We ran r2SCAN+D3(BJ)-ATM+SOC on SnPt$_{3}$S$_{8}$ [P$\bar{3}$m1, trigonal] and found that its average electron effective mass is 0.49 m_0.

We ran r²SCAN on Ca$_{3}$GeN$_{3}$ [R$\bar{3}$, rhombohedral] and found that its average electron effective mass is 0.88 m_0.

We ran HISS on a two-dimensional structure of SrPb$_{2}$O$_{2}$Cl$_{2}$ [C2/m, monoclinic] (1L) and found that its average electron effective mass is 0.49 m_0.

We ran PBEsol+D3(BJ) on Mg$_{2}$Zn$_{8}$Se$_{2}$Te$_{5}$S$_{3}$ [Pm, monoclinic] and found that its average electron effective mass is 0.12 m_0.

When Hf$_{4}$ZrS$_{4}$Se$_{6}$ [Cm, monoclinic] is calculated with rVV10 (remark: doubtful), the average electron effective mass is 0.59 m_0.

We ran BEEF-vdW on Sc$_{2}$In$_{2}$Al$_{3}$N$_{7}$ [Cm, monoclinic] and found that its average electron effective mass is 0.91 m_0.

We ran GGA-PBEsol on InGa$_{2}$P$_{2}$Sb [Cm, monoclinic] and found that its average electron effective mass is 0.05 m_0.

We ran r²SCAN on Cu3CaYS4 [P-43m] and found that its average electron effective mass is 0.28 m_0.

When SrLa$_{2}$ZrO$_{6}$ [R3, rhombohedral] is calculated with GGA-PBEsol, the average electron effective mass is 0.62 m_0.

When a two-dimensional structure of ZrPt$_{4}$S$_{5}$Se$_{5}$ [Cm, monoclinic] (2L) is calculated with rVV10, the average electron effective mass is 0.59 m_0.

When CsRbScAgF$_{6}$ [R3, rhombohedral] is calculated with r²SCAN, the average electron effective mass is 0.58 m_0.

When MgLa$_{2}$SiO$_{6}$ [I4/m, tetragonal] is calculated with GGA-PBEsol, the average electron effective mass is 0.57 m_0.

When InAlGaP$_{2}$As [C2, monoclinic] is calculated with r2SCAN+SOC (remark: doubtful), the average electron effective mass is 0.22 m_0.

When Sr2MgV2O8 [R-3m] is calculated with GGA-PBEsol, the average electron effective mass is 1.91 m_0.

When ZrO$_{2}$ [Pbcn, orthorhombic] is calculated with r²SCAN, the average electron effective mass is 1.57 m_0.

We ran r²SCAN on Ta$_{2}$RuPdSn$_{2}$ [I$\bar{4}$2d, tetragonal] and found that its average electron effective mass is 0.80 m_0.